Calculated properties

1. H2S (solvent: water), singlet; ligand, in any protonation state: sulfide: B3LYP-D4/C-PCM with no outer waters S-H bond length of the most positive H 1.349 Å, zero-point energy 38.9 kJ/mol